EtCpH adsorbed on α-cristobalite SiO2(101) with 4.9 single silanols per nm² (coverage 0.61 per nm², intact) was studied in r2SCAN+rVV10 (remark: this method missed its lab check), where its adsorption energy (negative if bound) equals -0.73 eV. Within HSE06-D3//r2SCAN+rVV10, RuO$_4$ adsorbed on Si(100)-(2×1) with one OH and one H per dimer, all OH on the same side of the row (molecularly adsorbed at 0.85 per nm²) (remark: not checked against measurements; the gap nearly closes, so it's sensitive to the cell and method; at best metastable, as a reacted form is lower in r2SCAN+rVV10; a bond of the surface opens) is found to have an adsorption energy (negative if bound) of -3.49 eV.